the reaction Ni(CH2CHCH2)(Cp)* → Ni(Cp)* + CH2CHCH2* on Ni/Si-terminated NiSi(111) precovered with 2.6 H per nm², 1.16 nm² cell by rev-vdW-DF2 (remark: the barrier may be too high, as the path starts above the reactants' lowest state; the layer rearranges into a higher form than its reference, and a lower one may exist) -> TS Ni···C distance (bond cleavage) 2.84 Å, imaginary frequency of the transition state (magnitude, rigid slab) 91 1/cm, net atomic Bader charges summed over the adsorbate in the transition state -0.64 e, zero-point energy contribution to the forward activation barrier -0.04 eV